Crystal & Space group & Case & Functional & Remark & net magnetization [μB/atom] \\
\hline
CrPdP & - & (10-10) film, about 11 Å thick, with W for the outermost Cr & HSE06 & - & 0.6 \\
monoclinic Cu₂Ag₂TeO₆ (010) surface & C2/m & film thickness 4.4 Å & HSE06 & not the ground state & 0.2 \\
tetragonal Ir₂PuSi₂ (100) surface & P4/nmm & film thickness 4.1 Å & optB86b-vdW+SOC & not the ground state & 1.0 \\
cubic RuTi₃ (110) surface & Fm3̄m & film thickness 4.4 Å & r²SCAN & - & 0.7 \\